DFT results

According to r2SCAN+rVV10//rev-vdW-DF2, SiH4 adsorbed on Sc/Si-terminated ScSi(010) (axes c < a < b) (remark: the same calculation in rev-vdW-DF2 missed its lab check on binding energies) has a harmonic free energy of adsorption at 10 Pa (200 °C) of -0.10 eV, a harmonic free energy of adsorption at 10 Pa (300 °C) of 0.13 eV and a harmonic free energy of adsorption at 10 Pa (400 °C) of 0.35 eV.

At the optB88-vdW//rev-vdW-DF2 level, SiCl2* → SiCl* + Cl* on Cu(111) (remark: the same calculation in rev-vdW-DF2 missed its lab check) shows an activation barrier from the adsorbed reactant of 0.36 eV and an energy of the transition state relative to the gas-phase reactant of -1.49 eV.

According to ωB97M-V//ωB97X-D3(BJ), the gas-phase dissociation GaCl3(OMe2)⁺ → GaCl3 + Me2O⁺ (remark: not checked against measurements) has a dissociation energy at 0 K of 0.60 eV.

According to ωB97X-D3(BJ), the gas-phase oxidative addition Ir(C2H4)Cp + SiH2Cl2 → IrH(SiHCl2)(C2H4)Cp has a reaction entropy at 298 K and 1 bar of -181.7 J/(mol K) and a zero-point contribution to the reaction enthalpy of 12.2 kJ/mol.

At the scalar-relativistic PBE0 level, an isolated P⁰–In⁰ atom pair (lowest-energy electronic solution found, vs. two non-interacting atoms) (remark: not checked against measurements) shows an interaction energy (1.2 Å apart) of 46.97 eV, an interaction energy (1.3 Å apart) of 30.95 eV, an interaction energy (1.4 Å apart) of 20.22 eV, an interaction energy (1.5 Å apart) of 12.90 eV, an interaction energy (1.6 Å apart) of 7.881 eV and an interaction energy (1.8 Å apart) of 2.232 eV.

At the rev-vdW-DF2//r2SCAN+rVV10 level, (benzene)(1,3-cyclohexadiene)ruthenium adsorbed on amorphous Si3N4 with surface densities of 4.3 NH2 and 4.3 NH per nm² (surface cell area 1.16 nm²) (remark: not checked against measurements; one patch of a glass that a learned potential made; the slab has a lower form) shows a molecular adsorption energy (negative if bound) of -0.79 eV.

At the DFT (r2SCAN) level, Ca2Cu [Pnma, no. 62] (r2SCAN cell and atomic positions, with c > a > b) (remark: without dispersion, so weakly bound layers or chains may lie too far apart) shows a mean Fermi velocity of 4.81 ×10⁵ m/s.

At the transition-state theory on rev-vdW-DF2//r2SCAN+rVV10 level, the reaction BuNH2 → C4H10N* + H* (by N-H scission, opening one of the surface's Si-O bonds; BuNH2 = butylamine) on SiOCH, modeled as methylated amorphous SiO2 with 2.8 Si-CH3 and 1.4 OH per nm² (surface cell area 1.45 nm², p = 10 Pa) (remark: this method missed its lab check on sticking probabilities; a lower path may exist; one patch of a glass that a learned potential made; the slab may have a lower form; with estimated vibrations) shows a log10 of the rate constant of the reaction from the adsorbed state in s⁻¹ (250 °C) of -2.1.

According to transition-state theory on HSE06-D3(BJ)//r2SCAN+rVV10, dichlorobis(cyclopentadienyl)hafnium adsorbed on amorphous WO3 surface bearing 4.1 OH groups per square nanometer, a model of the native oxide on W metal (surface cell area 1.46 nm²) (remark: not checked against measurements; one patch of a glass that a learned potential made) has a Arrhenius activation energy of molecular desorption (250 °C) of 1.14 eV, a log10 of the rate constant of molecular desorption in s⁻¹ (150 °C) of 4.2, a log10 of the rate constant of molecular desorption in s⁻¹ (250 °C) of 6.8, a log10 of the rate constant of molecular desorption in s⁻¹ (350 °C) of 8.6 and a log10 of the rate constant of molecular desorption in s⁻¹ (450 °C) of 9.8.

At the HSE06 (partly with r2SCAN force constants) + T-matrix and Boltzmann transport level, carbon-site aluminum in 3C-silicon carbide (Q = +3 e, N_unpaired = 2, Al shifted off the lattice site (quasi-interstitial with adjacent vacancy), free-carrier scattering omitted) (remark: the same calculation in r2SCAN missed its lab check on dopants that give free carriers; the defect's scattering is probably a little low; leaves out scattering by the defect's spin or reorientation; may not be converged in the phonon mesh; from a small supercell, whose images affect the defect strongly) shows a lattice thermal conductivity at 300 K (1e17 defects/cm³) of 537 W/(m K), a lattice thermal conductivity at 300 K (1e18 defects/cm³) of 505 W/(m K), a lattice thermal conductivity at 300 K (1e19 defects/cm³) of 369 W/(m K) and a lattice thermal conductivity at 300 K (1e20 defects/cm³) of 177 W/(m K).

At the RPBE + transition-state theory with r2SCAN vibrations level, Al5W [P6322, no. 182] (stoichiometric composition) (remark: the same calculation in r2SCAN missed its lab check on diffusion in compounds; a lower path may exist) shows a Arrhenius activation energy at 300 °C of the net-transport (not tracer) diffusivity of whole formula units (in the basal plane) of 4.48 eV, a log10 of the net-transport (not tracer) diffusivity of whole formula units in cm²/s at 100 °C (in the basal plane) of -58.8, a log10 of the net-transport (not tracer) diffusivity of whole formula units in cm²/s at 300 °C (in the basal plane) of -37.7 and a log10 of the net-transport (not tracer) diffusivity of whole formula units in cm²/s at 400 °C (in the basal plane) of -31.8.

At the rev-vdW-DF2//r2SCAN+rVV10 level, SiMe3(NEt2) adsorbed on hydroxylated monoclinic ZrO2(-111), with 4.5 bridging OH per nm² (coverage 0.75 per nm², intact) (remark: not checked against measurements) shows an adsorption energy (negative if bound) of -0.77 eV.

According to hybrid DFT (HSE06), P on Mo's site in free-standing monolayer 2H-MoTe2 (remark: may be a broken-symmetry spin state; such sites, shapes and spins missed their lab check) has a net spin moment (charge 0) of 1 μB, a net spin moment (charge -1) of 0.0 μB and a net spin moment (charge -2) of 1 μB.

At the r2SCAN+rVV10 level, antipolar orthorhombic (Pbca) HfO2 with La on 6.25% of the cation sites and compensating vacancies on 1.56% of the O sites (stress-free, one quasi-random Hf30La2O63 cell) (remark: not checked against measurements) shows a calculated band gap (counting any defect levels) of 4.09 eV.

According to harmonic transition-state theory on RPBE//rev-vdW-DF2, the reaction CO* → C* + O* on Al/Ni-terminated NiAl(110) precovered with 8.5 CO per nm² (supercell area of 0.94 nm²) (remark: the barrier may be too high, as the path starts above the reactants' lowest state; the saddle has no imaginary mode on a rigid slab; the surface itself rearranges; the saddle is mainly another motion than the bond's breaking) has a log10 of the reaction probability per collision from the gas (300 °C, if the layer doesn't block it) of -24.9.

According to r2SCAN+rVV10, SiH4 on clean Au(111) (not dissociated, surface concentration 0.86E14 cm-2) (remark: the real surface's reconstruction is left out) has a shortest nonbonded distance from adsorbate H to surface Au of 2.70 Å and a largest change in Si-H bond length on adsorption of 0.008 Å.

According to ωB97M-V/C-PCM//B3LYP-D4, the aqueous cleavage of the Si-O bond of Si(OH)3-OH by HF with acetic acid (extra explicit H2O: 3, etchant: 1 mol/L, preassociated, mechanism: associative) (remark: this method missed its lab check; in ωB97M-V/SMD it lies below a neighboring minimum, so is no barrier from that side) has a Gibbs energy of the second transition state relative to the separated reactants (H transfer, 25 °C) of 29.1 kJ/mol.

According to r2SCAN+rVV10//rev-vdW-DF2, CH3C(C)CH on Ru(10-11) (remark: the same calculation in rev-vdW-DF2 missed its lab check) has a formation energy (against CH4(g) and H2(g)) of 2.72 eV.

According to r2SCAN+rVV10, the reaction Hf(TMEDA)* + 4 F* → Hf vacancy + HfF4(TMEDA)(g) (TMEDA = tetramethylethylenediamine) at a top Hf atom (originally bonded to 6 F) on amorphous HfF4 (1.39 nm² cell) (remark: not checked against measurements; one site of one small amorphous model) has a desorption energy of the etch product of 3.23 eV.

At the r2SCAN+rVV10 level, a C atom (bonded to 2 H, O and C; one of 4 alike) of intact adsorbed Si(OEt)4 on CoSi2(111) (bare, Si-Co-Si termination) (adsorption density 0.91 nm⁻²) shows a bond length C-H of 1.09 Å, a bond length C-O of 1.47 Å, a bond length C-C of 1.51 Å and a height above the adsorbate-free surface's top heavy atom of 2.7 Å.

At the rev-vdW-DF2 level, SnCl4 adsorbed on bare RuAl(110) (coverage 1.00 per nm², intact) (remark: the same calculation in r2SCAN+rVV10 missed its lab check; partly dissociated, with a bond stretched by over 18%; at best metastable, as a reacted form is lower in r2SCAN+rVV10) shows an adsorption energy (negative if bound) of -3.79 eV.

At the optB88-vdW//rev-vdW-DF2 level, the dissociation of adsorbed CH3N into adsorbed CH3 and adsorbed N on the N/Ti-terminated (100) surface of TiN (remark: not checked against measurements) shows a reaction energy (each species adsorbed separately) of 1.21 eV.

According to HSE06 (partly with r2SCAN force constants) + T-matrix and Boltzmann transport, indium-site titanium in bixbyite indium oxide (C2 site of the In sublattice, net charge +1, 1x10^20 defects per cm^3, ignoring scattering by free electrons and holes) (remark: the same calculation in r2SCAN missed its lab check on dopants that give free carriers) has a mean phonon-defect scattering rate from the mass change alone (0.5 THz) of 0.0049 ns⁻¹, a mean phonon-defect scattering rate from the mass change alone (1 THz) of 0.075 ns⁻¹, a mean phonon-defect scattering rate from the mass change alone (1.5 THz) of 0.37 ns⁻¹, a mean phonon-defect scattering rate from the mass change alone (2 THz) of 1.1 ns⁻¹, a mean phonon-defect scattering rate from the mass change alone (3 THz) of 6.3 ns⁻¹ and a mean phonon-defect scattering rate from the mass change alone (4 THz) of 25 ns⁻¹.

According to r2SCAN-D4//ωB97X-D3(BJ), the post-reaction complex of the ligand exchange HfF4 + SiH2Cl2 → HfHF3 + SiHCl2F in the gas phase (spin singlet) (remark: not checked against measurements) has an enthalpy at 298 K relative to the separated reactants of 47.4 kJ/mol.